Computed values

formula, space group, case, method, remark, result
amorphous In-Ga-Zn oxide (In:Ga:Zn = 1:1:2), -, "Zn atom (neighbours O at 1.87, 1.89 and 1.94 Å; nearest metal Ga at 2.94 Å; 2.23 Å from the defect) at interstitial H (charge +1; as a hydroxyl; nearest metals Zn at 2.2 Å, Zn at 2.5 Å, In at 2.6 Å, In at 2.8 Å and In at 2.8 Å)", LAK on r2SCAN geometries, such values missed their lab check; a learned potential made the glass, C_Q (e²qQ/h) of ⁶⁷Zn 50.8 MHz; quadrupolar asymmetry parameter ηQ 0.34
CH₂CHCCH₂* → CH₂CCHCH* + H* on Ru(10-15), -, -, rev-vdW-DF2, this method missed its lab check, reaction barrier measured from the adsorbed reactant 0.31 eV
α-quartz silica, No. 154, "defect pair of a boron dopant on a silicon site and hydrogen in an interstitial position, charge -1, spin 1/2, about C1 symmetry, nucleus: O with 1 B at 1.47 Å and 1 Si at 1.58 Å, 2.21 Å from the atom with the most spin", HSE06, this charge is never the stable one, ¹⁷O isotropic hyperfine coupling constant -20.2 MHz; electron–nuclear dipolar coupling constant T for ¹⁷O (A∥ = A_iso + 2T) -7.12 MHz; ¹⁷O quadrupolar coupling constant CQ -6.19 MHz; electric field gradient asymmetry parameter 0.12; net spin within the atom's Voronoi cell 0.037 electrons; s-projected spin magnetization within the atom's PAW sphere 0.003 electrons
bare Mo(110), -, "MoF6 adsorbed, 1.12 nm² cell", optB88-vdW//r2SCAN+rVV10, not checked against measurements, "adsorption energy of the intact molecule, negative when bound -2.79 eV"
gas-phase dissociative ionization e⁻ + SiH(NEt2)2 → SiH(NEt2)⁺ + NEt2 + 2 e⁻, -, -, ωB97M-V//ωB97X-D3(BJ), not checked against measurements, thermodynamic threshold (T = 0 K) 9.90 eV
the reaction TiCp2* → Ti(cyclo[CCHCHCHCH])(Cp)* + H* on N/Ti-terminated TiN(100), -, -, r2SCAN+rVV10//rev-vdW-DF2, this method puts whole depositions too far uphill, ΔEr (each adsorbed species calculated separately) 0.03 eV
bare Cu(111), -, "reaction Ru(EtCp)2 → Ru(EtCp)* + EtCp* (Ru(EtCp)2 = bis(ethylcyclopentadienyl)ruthenium) at a full inhibitor layer of pyrrole (bound by pyrrole → C4H4N* + ½ H2; 4.0 per nm²), 1.48 nm² cell", rev-vdW-DF2//r2SCAN+rVV10, "not checked against measurements; from a constrained structure, not a true saddle; the inhibitors move aside, over an unknown barrier", "apparent activation energy relative to the separated reactants 3.18 eV; activation barrier from the adsorbed state 4.10 eV; transition-state destabilization by the inhibitor (positive if raised), inhibited minus uninhibited surface at their respective best sites 3.08 eV"
amorphous HfO₂ surface with an OH density of 6.7 nm⁻², -, "bis(ethylcyclopentadienyl)ruthenium adsorbed on a full inhibitor layer of trimethoxy(propyl)silane (bound by Si(nPr)(OMe)3 + H* → SiC5H13O2* + CH4O; 2.5 per nm²), slab cell with a surface area of 1.19 nm²", ωB97M-V//r2SCAN+rVV10, not checked against measurements; one patch of a glass that a learned potential made, "adsorption energy of the intact molecule, negative when bound -0.89 eV"
rock-salt zirconium nitride, -, chlorine dopant on a nitrogen site, RPBE, not checked against measurements, triply degenerate eigenvalue of the elastic dipole tensor (> 0 for dilatation of the crystal) 18.6 eV
the gas-phase reaction Sn(vinyl)Cl3 → SnHCl3 + C2H2, -, -, ωB97M-V//PBE0-D3(BJ), not checked against measurements, "ΔH‡ (298 K), one step 353.2 kJ/mol; ΔG‡ (298 K, 1 bar), one step 354 kJ/mol; ΔG‡ (500 K, 1 bar), one step 354 kJ/mol; ΔG‡ (700 K, 1 bar), one step 352 kJ/mol"
"Cl-capped silicon (100)-(2×1) surface, one Cl on each atom of the dimers", -, "HfCl4 adsorbed, slab cell with a surface area of 1.18 nm²", r2SCAN+rVV10, -, dipole moment change per cell upon adsorption (positive end outward = positive) -0.08 e Å; ΔZPE for adsorption 0.01 eV; harmonic adsorption entropy at 250 °C and 1 bar -157 J/(mol K)
an O vacancy near the interface of amorphous HfO2 on amorphous InGaZnO4, -, 1.0 Å into the amorphous InGaZnO4 from interface 1, TASK, one site in one model; shallow levels aren't counted; includes a wider rearrangement of the stack; a lower structure may be missing, stable charge state across the a-InGaZnO₄ band gap 2 e
amorphous 5:1:6 indium-gallium-zinc oxide, -, "In atom (bonded to 5 O at 2.08 to 2.17 Å), defect-free, melt-quenched sample 4", r2SCAN, "such values missed their lab check, which had only other elements; a learned potential made the glass", ¹¹⁵In C_Q 116 MHz; quadrupolar asymmetry parameter ηQ 0.66
"acetylacetone (enol) adsorbed on hydroxylated hexagonal La2O3(0001), with 10.0 OH per nm²", -, "coverage 0.83 per nm², reacted: split into C5H7O2 (on La) and H (on O), 1 O-H bond opened", rev-vdW-DF2//r2SCAN+rVV10, "not checked against measurements; one of several forms of this termination; the surface is metastable, as it has a lower form; other products may be lower", "energy of reactive adsorption from the gas phase, negative for exothermic adsorption -1.40 eV"
the gas-phase dissociative electron attachment e⁻ + AlMe3(OMe2) → AlMe2(OMe2) + CH3⁻, -, -, CCSD(T)//ωB97X-D3(BJ), not checked against measurements, thermodynamic threshold (T = 0 K) 3.63 eV
"N-substituted diamond (Fd-3m, N/(N+C) = 0.781%, N content 1.4×10²¹ cm⁻³)", -, "periodic impurity array (q = 0), undoped r2SCAN latt. params., site sym. 3m", r2SCAN, not checked against measurements, average distance from N to its nearest neighbors 1.610 Å; d_min(N–NN) 1.472 Å; largest distance from N to a nearest neighbor 2.024 Å; displacement of the N atom from its ideal lattice site 0.23 Å; supercell magnetic moment per dopant atom 1 Bohr magnetons; average first-shell distance around the replaced atom in the undoped lattice 1.541 Å
first intermediate in the aqueous cleavage of the Si-O bond of Si(OH)3-OTi(OH)3 (a cluster model of a silicate of Ti) by water (helped by H3PO4), -, "3 further explicit waters, etchant at 1 mol/L, associative path; at this point: adduct", ωB97M-V/SMD//B3LYP-D4, -, Si(central)–O(leaving) Wiberg index 0.61; intrinsic atomic orbital (IAO) charge on the Si center 1.88 e; IAO charge q(O) of the leaving atom -0.83 e
individual V atom on a free-standing 1H-WS₂ membrane with a single-atom W vacancy, -, -, r2SCAN+rVV10, not checked against measurements; leaving the opening costs more, cross-layer diffusion barrier from the global-minimum site 6.05 eV
SiGe (F-43m) at a substitutional Bi doping level of 3.7×10²⁰ cm⁻³ (Si-site dopant fraction x = 1.56%), -, "long-range-ordered alloy, regularly spaced neutral dopants, constrained to the pristine r2SCAN cell, no SO coupling", LAK on r2SCAN geometries, not checked against measurements, number of free electrons per dopant atom 1
cubic nickel disilicide (NiSi₂), No. 225, "freestanding [100]-oriented nanowire, 1.05 nm in diameter,, 36 atoms per unit cell, composition Ni₁₂Si₂₄", r2SCAN, this method missed its lab check on elements' work functions, work function Φ 4.54 eV
a shorted capacitor of wurtzite Al0.67Sc0.33N (0001) between Ti-ended TiN(111) electrodes, -, "8 cation planes thick, ordered alloy with zigzag chains of the rarer cation, rock-salt TiN strained to fit the film, abrupt single-domain model, with 1 N added for each outermost cation at its top interface", LDA on r2SCAN+rVV10 geometries, not checked against measurements; the electrode is strained by up to 5.6%; an electrode reconstructed, "ΦBn(P↑) − ΦBn(P↓), averaged over both interfaces -0.45 eV; energy difference between polarization states (up minus down) -3.62 J/m²"
"InGaZnO₄ (amorphous, low density, 5.53 g/cm³)", -, "O atom (bonded to 2 Ga and 1 Zn; 2.98 Å from the defect) at an O vacancy (charge +2; the missing O was bonded to 1 In and 3 Zn; nearest metals Zn at 2.1 Å, In at 2.2 Å, Zn at 2.7 Å, Zn at 2.8 Å and Ga at 3.3 Å)", HSE06 on r2SCAN geometries, "such values missed their lab check; a learned potential made the glass; the sign means little, as η is near 1", ¹⁷O QCC (C_Q) 3.92 MHz
free pair of neutral lutetium and osmium atoms, -, "lowest-energy state found, with respect to the isolated atoms", scalar-relativistic Hartree-Fock, "not checked against measurements; lacks spin-orbit coupling, which matters here", interatomic potential energy U(r) at r = 1.8 Å 5.379 eV; interatomic potential energy U(r) at r = 2 Å 2.084 eV
"Ir(111), with a quarter layer of O in fcc hollows (2×2)", -, "Cl atom (in ClSi; bonded to Si) of reacted SiH3Cl (split into ClSi (on Ir and O), 2 × H (on Ir) and OH (with O from the slab, with no bond to the surface)), coverage 0.98 per nm²", r2SCAN ΔSCF on r2SCAN+rVV10 geometries, not checked against measurements; other products may be lower, "Cl 2p3/2 XPS chemical shift referenced to Cl bonded to Si in the free SiH₃Cl molecule after addition of the adsorbate-free surface's work function -1.83 eV; Cl 2p3/2 XPS shift due to initial-state effects, relative to Si-bound Cl in SiH₃Cl vapor, after adding the work function of the surface without adsorbate 0.50 eV; final-state effect on the Cl 2p3/2 core-electron binding energy shift from Cl bonded to Si in gaseous SiH₃Cl, with energy scales aligned by adding the adsorbate-free surface's work function -2.33 eV"
hydrolytic cleavage in water of the silicon–bromine bond on a halogen-etched silicon surface modeled as a SiH(SiH₃)₂–Br cluster, -, "associative route in pure H₂O, 3 explicit waters in addition to the reactants", LC-ωPBE-D3(BJ)/SMD//B3LYP-D4, "this method missed its lab check; rough, as its top isn't a saddle", activation free energy at 25 °C (largest rise from the reactants or any earlier minimum) 22.3 kJ/mol; lg(k/s⁻¹) per bond from Eyring theory in pure H2O at 25 °C 8.9
amorphous WO3 with 4.1 OH per nm² (a model of tungsten's native oxide), -, "reaction O-H* + HfI4 → O-HfI3* + HI, 1.46 nm² cell, gas at 10 Pa", transition-state theory on rev-vdW-DF2//r2SCAN+rVV10, this method missed its lab check on sticking probabilities; one patch of a glass that a learned potential made, "log10 of the net rate per site in s⁻¹ at 150 °C, ignoring competing reactions 3.9; log10 of the net rate per site in s⁻¹ at 250 °C, ignoring competing reactions 3.2; log10 of the net rate per site in s⁻¹ at 350 °C, ignoring competing reactions 2.5; log10 of the net rate per site in s⁻¹ at 450 °C, ignoring competing reactions 2.0"
graphite (0001) substrate, -, "one impact of a neutral 5 eV Ar atom, θi = 45° from the normal, impact parameters b1 = 1.90 Å and b2 = 1.47 Å (both top-layer C), Ts = 0 K", r2SCAN molecular dynamics, "the total energy wasn't well conserved; one trajectory, not a mean", end-of-run kinetic energy of the non-escaping atoms at t = 218 fs 1.36 eV; ΔPE at the last time step (218 fs) 0.53 eV; cumulative energy removed by heat-bath damping at the end of the run (t = 218 fs) 0.48 eV
gas-phase dissociative ionization e⁻ + Hthd → (CH3)3CCCHC(O)C(CH3)3⁺ + OH + 2 e⁻, -, "parent molecule: 2,2,6,6-tetramethyl-3,5-heptanedione (enol)", r2SCAN-D4//ωB97X-D3(BJ), -, thermodynamic threshold (T = 0 K) 11.87 eV
gallium arsenide (GaAs), -, "defect pair of an arsenic-on-gallium antisite defect and a gallium vacancy, charge -1, atom: As with 4 As at 2.49 to 2.51 Å, part of the defect", HSE06 ΔSCF on r2SCAN geometries, such values missed their lab check; one k-point can split like atoms by about 0.3 eV, As 3d core-level binding energy shift from the defect-free crystal 1.59 eV
O vacancy decorated with NH near the interface of amorphous Al₂O₃ on amorphous InGaZnO₄, -, "depth in a-InGaZnO₄ = 0.7 Å, relative to interface 2", r2SCAN, one site in one model; not checked against measurements, "NH-radical binding energy (bound if >0), q = +1 before and after binding 4.89 eV; NH-radical binding energy (bound if >0), q = 0 before and after binding 5.89 eV"
the gas-phase dissociative electron attachment e⁻ + Pd(allyl)H → PdH⁻ + allyl, -, -, ωB97M-V//ωB97X-D3(BJ), not checked against measurements, thermodynamic threshold (T = 0 K) 0.99 eV
single Cd atom on freestanding 1T-PtSe₂ monolayer with one Se vacancy in the top Se layer, -, "in its adsorbed configuration, reached from the upper face", r2SCAN+rVV10, this method missed its lab check, out-of-plane position relative to the sheet centre plane 1.52 Å